When the (110) surface of Li3Cl2I [I4/mmm] (13.7 Å film) is calculated with r²SCAN, the E_surf is 0.0 J/m^2. We ran GGA-PBE on the (001) surface of Ti2WSi6 [C2/m] (9.1 Å film) (remark: doubtful: it includes the strain energy of another functional's geometry) and found that its E_surf is 1.8 J/m^2.